When the intermediate in the aqueous cleavage of the Si-C bond of Si(OH)F2-CH3 (a cluster model of a low-k organosilicate) by two HF (3 further explicit waters, etchant at 1 mol/L, its parts already together, associative path; at this point: adduct) is calculated with B3LYP-D4/C-PCM, the Si–C distance to the leaving group is 1.892 Å.
We ran B3LYP-D4/C-PCM on the aqueous-phase intermediate of Si-C bond breaking in cluster Si(OH)3-CH3 (low-k organosilicate model) by anionic HF2⁻ (no further explicit waters, etchant at 1 mol/L, associative path; at this point: adduct) and found that its Si–C distance to the leaving group is 1.875 Å, its silicon–fluorine distance in the new bond is 1.774 Å and its bond angle between the newly attached and departing groups is 91 deg.
When the second transition state in the aqueous oxidation of the Si-C bond of Si(OH)F2-CH3 (a cluster model of a low-k organosilicate) by HO2⁻ (3 further explicit waters, etchant at 1 mol/L, multistep oxidation; at this point: C-O forms, Si-C breaks and O-O breaks) is calculated with B3LYP-D4/C-PCM, the Si–C distance to the leaving group is 2.084 Å and the magnitude of the imaginary wavenumber is 546 cm-1.
When the second transition state in the aqueous oxidation of the Si-C bond of Si(OH)2F-CH2SiH3 (a cluster model of SiC or SiCO) by HO2⁻ (3 further explicit waters, etchant at 1 mol/L, multistep oxidation; at this point: C-O forms, Si-C breaks, O-O breaks and H transfer) is calculated with B3LYP-D4/C-PCM, the Si–C distance to the leaving group is 2.132 Å and the magnitude of the imaginary wavenumber is 529 cm-1.